DFT results

BaNi2HfO6 [Pmna] by r2SCAN+U → net magnetic moment μ 0.0 μ_B/atom